Simulation summary

Formula & Space group & Method & Result & lab value \\
\hline
A15 Mo$_3$Os & No. 223 & DFT-r2SCAN & density 12.94 g/cm3; energy above the lowest-energy combination of other phases 26 meV/atom; cohesive energy (E$_{coh}$) 6.24 eV per atom; N(E$_F$) 0.91 per eV per atom & density = 13.1 g/cm³ (approximate) \\
cubic Cs$_2$SiF$_6$ & No. 225 & DFT-r2SCAN & density 3.86 g/cm3; energy above the lowest-energy combination of other phases -87 meV/atom; cohesive energy (E$_{coh}$) 4.69 eV per atom & - \\
rhombohedral Hf$_2$CN & No. 166 & DFT-r2SCAN & density 13.19 g/cm3; energy above the lowest-energy combination of other phases -4 meV/atom; cohesive energy (E$_{coh}$) 7.84 eV per atom; N(E$_F$) 0.22 per eV per atom & - \\
NaZnAs & P4/nmm & DFT-r2SCAN & density 4.48 g/cm3; energy above the lowest-energy combination of other phases -94 meV/atom; cohesive energy (E$_{coh}$) 2.35 eV per atom & - \\